First-principles data

MACE-MPA-0 (machine-learned potential) predicts that Ge$_{4}$SnS$_{4}$Te (R3m) (remark: doubtful: it relaxed to a cell whose proportions differ from the given one's by over 8%) has a bulk modulus B of 37 GPa.
EAM (force field) predicts that CoNiAg$_{2}$ (P$\bar{6}$m2) has a bulk modulus B of 134 GPa.
r2SCAN predicts that MnSn (C2/m) has a bulk modulus B of 50 GPa.
PBEsol gives MnAuIn (I4mm) a bulk modulus B of 92 GPa.
MACE-MPA-0 (machine-learned potential) gives Ti$_{2}$Si$_{3}$C$_{5}$ (I$\bar{4}$m2) a bulk modulus B of 172 GPa.
MACE-MPA-0 (machine-learned potential) predicts that Ag6O2ClBr (Cmmm) (remark: doubtful) has a bulk modulus B of 60 GPa.
MACE-MPA-0 (machine-learned potential) gives TiNbMo$_{6}$ (P4/mmm) a bulk modulus B of 266 GPa.
PET-OMat-S (machine-learned potential) gives Sc$_{4}$ZrAu (P4/mmm) a bulk modulus B of 67 GPa.
PBEsol gives Co$_{2}$IrAl$_{4}$ (R$\bar{3}$m) a bulk modulus B of 166 GPa.
PET-MAD-S 1.6 (machine-learned potential) predicts that SnPb$_{5}$S$_{2}$Se$_{4}$ (C2/m) has a bulk modulus B of 50 GPa.
PET-OMat-S (machine-learned potential) predicts that MnFe$_{8}$Co$_{3}$Ni$_{4}$ (P4mm) has a bulk modulus B of 133 GPa.
PBEsol gives Gd$_{2}$MnIr$_{4}$As$_{3}$ (P$\bar{4}$m2) a bulk modulus B of 179 GPa.